| Formula | Space group | Case | Theory | Result |
|---|---|---|---|---|
| VZrCl6 | P-31c | - | r2SCAN+U+rVV10 | four-phonon contribution to the total scattering rate of heat-carrying phonons at 300 K (BTE, r2SCAN+U) 12.9 %; r2SCAN+U BTE phonon MFP at 50% thermal conductivity accumulation at 300 K 15.4 nm |
| MoLaO3 | Pnma | temperature: 300 | r2SCAN+U | four-phonon contribution to the total scattering rate of heat-carrying phonons at 300 K (BTE, r2SCAN+U) 8.0 %; r2SCAN+U BTE phonon MFP at 50% thermal conductivity accumulation at 300 K 46.5 nm |
| ordered Sr0.25Ca0.75O | C2/m | - | r2SCAN+U | four-phonon contribution to the total scattering rate of heat-carrying phonons at 300 K (BTE, r2SCAN+U) 7.1 % |
| Li4Mn3O8 | C2/m | temperature: 300 | r2SCAN+U | four-phonon contribution to the total scattering rate of heat-carrying phonons at 300 K (BTE, r2SCAN+U) 19.0 %; r2SCAN+U BTE phonon MFP at 50% thermal conductivity accumulation at 300 K 15.2 nm |
| HgCu2O4 | I4_1/a | - | r2SCAN+U | four-phonon contribution to the total scattering rate of heat-carrying phonons at 300 K (BTE, r2SCAN+U) 8.3 % |
| Pt3ZnO6 | Cmmm | - | r2SCAN+U | four-phonon contribution to the total scattering rate of heat-carrying phonons at 300 K (BTE, r2SCAN+U) 10.9 %; relative increase in r²SCAN+U κph at T = 300 K with isotope scattering switched off 1.58 % |
| ReMgDy2O6 | P2_1/c | temperature: 300 | r2SCAN+U | four-phonon contribution to the total scattering rate of heat-carrying phonons at 300 K (BTE, r2SCAN+U) 12.0 %; r2SCAN+U BTE phonon MFP at 50% thermal conductivity accumulation at 300 K 56.7 nm |
| TaCuO3 | C2/m | - | r2SCAN+U | four-phonon contribution to the total scattering rate of heat-carrying phonons at 300 K (BTE, r2SCAN+U) 19.7 %; relative increase in r²SCAN+U κph at T = 300 K with isotope scattering switched off 0.2 % |
| MnMgCl4 | R-3m | - | r2SCAN+U+rVV10 | four-phonon contribution to the total scattering rate of heat-carrying phonons at 300 K (BTE, r2SCAN+U) 9.4 %; r2SCAN+U BTE phonon MFP at 50% thermal conductivity accumulation at 300 K 14.1 nm |
| V2MgO4 | I4_1/a | temperature: 300 | r2SCAN+U | four-phonon contribution to the total scattering rate of heat-carrying phonons at 300 K (BTE, r2SCAN+U) 3.0 %; r2SCAN+U BTE phonon MFP at 50% thermal conductivity accumulation at 300 K 134.9 nm |
| MgGaTi(PO4)3 | R3c | - | r2SCAN+U | four-phonon contribution to the total scattering rate of heat-carrying phonons at 300 K (BTE, r2SCAN+U) 16.3 % |
| Cu2CdO4 | I41/a | - | r2SCAN+U | four-phonon contribution to the total scattering rate of heat-carrying phonons at 300 K (BTE, r2SCAN+U) 6.0 %; relative increase in r²SCAN+U κph at T = 300 K with isotope scattering switched off 1.26 % |
| MnVO4 | Cmcm | temperature: 300 | r2SCAN+U | four-phonon contribution to the total scattering rate of heat-carrying phonons at 300 K (BTE, r2SCAN+U) 4.1 %; r2SCAN+U BTE phonon MFP at 50% thermal conductivity accumulation at 300 K 16.5 nm |
| Ruddlesden–Popper Sr3Ti2O7 | I4/mmm | - | r2SCAN+U | four-phonon contribution to the total scattering rate of heat-carrying phonons at 300 K (BTE, r2SCAN+U) 13.5 % |
| ZrGd2O5 | P2_1/c | temperature: 300 | r2SCAN+U | four-phonon contribution to the total scattering rate of heat-carrying phonons at 300 K (BTE, r2SCAN+U) 17.7 %; r2SCAN+U BTE phonon MFP at 50% thermal conductivity accumulation at 300 K 19.6 nm |
| quadruple perovskite Ti4Cu3CaO12 | - | - | r2SCAN+U | four-phonon contribution to the total scattering rate of heat-carrying phonons at 300 K (BTE, r2SCAN+U) 6.8 % |
| NiAsO3 | P-1 | temperature: 300 | r2SCAN+U | four-phonon contribution to the total scattering rate of heat-carrying phonons at 300 K (BTE, r2SCAN+U) 5.1 %; r2SCAN+U BTE phonon MFP at 50% thermal conductivity accumulation at 300 K 38.3 nm |
| V2Ni3O8 | Cmce | temperature: 300 | r2SCAN+U | four-phonon contribution to the total scattering rate of heat-carrying phonons at 300 K (BTE, r2SCAN+U) 3.0 %; r2SCAN+U BTE phonon MFP at 50% thermal conductivity accumulation at 300 K 79.9 nm |
| VTi2O4 | C2/m | temperature: 300 | r2SCAN+U | four-phonon contribution to the total scattering rate of heat-carrying phonons at 300 K (BTE, r2SCAN+U) 3.0 %; r2SCAN+U BTE phonon MFP at 50% thermal conductivity accumulation at 300 K 42.0 nm |
| SnHfO4 | Cmmm | - | r2SCAN+U | four-phonon contribution to the total scattering rate of heat-carrying phonons at 300 K (BTE, r2SCAN+U) 3.6 %; relative increase in r²SCAN+U κph at T = 300 K with isotope scattering switched off 1.9 % |
| Sn4Cu3SrO12 | Im-3 | - | r2SCAN+U | four-phonon contribution to the total scattering rate of heat-carrying phonons at 300 K (BTE, r2SCAN+U) 5.0 % |
| VPtO4 | Cmmm | temperature: 300 | r2SCAN+U | four-phonon contribution to the total scattering rate of heat-carrying phonons at 300 K (BTE, r2SCAN+U) 4.2 %; r2SCAN+U BTE phonon MFP at 50% thermal conductivity accumulation at 300 K 88.9 nm |
| Ni2GeO4 | Fd-3m | - | r2SCAN+U+rVV10 | four-phonon contribution to the total scattering rate of heat-carrying phonons at 300 K (BTE, r2SCAN+U) 3.0 %; r2SCAN+U BTE phonon MFP at 50% thermal conductivity accumulation at 300 K 194.2 nm |
| Fe5P4O16 | P-1 | temperature: 300 | r2SCAN+U | four-phonon contribution to the total scattering rate of heat-carrying phonons at 300 K (BTE, r2SCAN+U) 9.9 %; r2SCAN+U BTE phonon MFP at 50% thermal conductivity accumulation at 300 K 23.6 nm |
| ZnMnSnO4 | P4122 | temperature: 300 | r2SCAN+U | four-phonon contribution to the total scattering rate of heat-carrying phonons at 300 K (BTE, r2SCAN+U) 4.1 %; r2SCAN+U BTE phonon MFP at 50% thermal conductivity accumulation at 300 K 183.9 nm |
| VHfO4 | P2/c | temperature: 300 | r2SCAN+U | four-phonon contribution to the total scattering rate of heat-carrying phonons at 300 K (BTE, r2SCAN+U) 3.6 %; r2SCAN+U BTE phonon MFP at 50% thermal conductivity accumulation at 300 K 43.4 nm |
| Pt3MgO6 | Cmmm | - | r2SCAN+U | four-phonon contribution to the total scattering rate of heat-carrying phonons at 300 K (BTE, r2SCAN+U) 6.4 %; relative increase in r²SCAN+U κph at T = 300 K with isotope scattering switched off 1.31 % |
| Sn2MnO6 | Pbcn | temperature: 300 | r2SCAN+U | four-phonon contribution to the total scattering rate of heat-carrying phonons at 300 K (BTE, r2SCAN+U) 2.0 %; r2SCAN+U BTE phonon MFP at 50% thermal conductivity accumulation at 300 K 132.3 nm |
| TiK2O3 | Cmcm | - | r2SCAN+U | four-phonon contribution to the total scattering rate of heat-carrying phonons at 300 K (BTE, r2SCAN+U) 26.1 % |
| NaMn3C4O12 | P-1 | temperature: 300 | r2SCAN+U | four-phonon contribution to the total scattering rate of heat-carrying phonons at 300 K (BTE, r2SCAN+U) 10.9 %; r2SCAN+U BTE phonon MFP at 50% thermal conductivity accumulation at 300 K 14.4 nm |
| Co3Li2O6 | Cc | - | r2SCAN+U+rVV10 | four-phonon contribution to the total scattering rate of heat-carrying phonons at 300 K (BTE, r2SCAN+U) 15.0 %; r2SCAN+U BTE phonon MFP at 50% thermal conductivity accumulation at 300 K 15.0 nm; increase in lattice thermal conductivity on full isotopic purification at 300 K (dispersion-corrected r2SCAN+U) 0.69 % |
| AuVO4 | P-1 | - | r2SCAN+U | four-phonon contribution to the total scattering rate of heat-carrying phonons at 300 K (BTE, r2SCAN+U) 5.6 % |